DFT-LDA predicts that a sheet of TaS2 (two layers, parallel, S over a deeper S) has a workfunction of 5.3 eV.